Fr₃TlF₆ (P2₁/c, No. 14)
functional: r2SCAN
volume: 25 Å³/atom

EuHfO₃Cl (C2/m, No. 12)
functional: r2SCAN
DOS effective mass m_d* of the conduction band: 4.9 m_e
N_C (300 K): 2.8e+20 per cm³
E(next same-spin CB) − E(lowest CB): 0.03 eV
exchange splitting between the conduction band minima of the two spin channels: 3.89 eV
hole eff. mass: 4.8 m_e
m_h* (DOS): 5.8 m_e

TmTiGe (P4/nmm, No. 129)
functional: r2SCAN
local magnetic moment on Tm excluding 4f moments: -0.13 μB
local magnetic moment on Ti excluding 4f moments: 0.71 μB

Tl₃YAs₂O₆ (P3̄m1, No. 164)
functional: HSE06
calculated E_g (direct): 3.53 eV
calculated fundamental gap including spin–orbit effects: 3.22 eV
calculated lowest direct energy gap with spin–orbit effects: 3.33 eV